## HfTa2C3 (P-3m1), (10-10)-oriented surface, film thickness 11.1 Å
SevenNet-0 (machine-learned potential) results
surface formation energy: 3.39 J/m^2

## W2Mo (P-3m1), (10-10)-oriented surface, film thickness 15.4 Å
SevenNet-0 (machine-learned potential) results
surface formation energy: 4.35 J/m^2

## epsilon-TiH2, (101)-oriented surface, film thickness 5.1 Å
DFT-PBE results
surface formation energy: 1.28 J/m^2

## Zr2CN (R-3m), (11-20)-oriented surface, film thickness 4.9 Å
PET-MAD-S 1.6 (machine-learned potential) results
surface formation energy: 3.36 J/m^2